Simulation summary

| formula | symmetry | measured | theory | remark | result |
|---|---|---|---|---|---|
| Re | Fm-3m | Re (P63/mmc): longitudinal speed of sound = 5.36 km/s (298 K); Re (hcp, P63/mmc): Poisson's ratio = 0.29 (298 K), transverse speed of sound = 2930 m/s; Re (hexagonal): Debye temperature = 430 K (approximate) | rev-vdW-DF2 | - | νH 0.284; polycrystalline P-wave velocity 5.505 km/s; aggregate shear-wave velocity VS 3.024 km/s; Debye temperature from elastic wave velocities 408.9 K |
| CsCl-type RuSi | - | - | r²SCAN | without LO-TO splitting | maximum zone-center phonon frequency (no LO-TO splitting) 233 cm-1 |
| CdSiSr | P-6m2 | - | PBEsol | - | elastic constant C13 22.85 GPa; elastic constant C33 60.14 GPa; elastic constant C44 25.23 GPa; direction-averaged Drude plasma frequency 3.115 eV; Drude ħω_p (ab-plane component) 3.384 eV; unscreened plasma frequency along c 2.494 eV |
| cubic Na2S | - | - | HSE06@PBE | - | calculated band-gap energy 3.5 eV |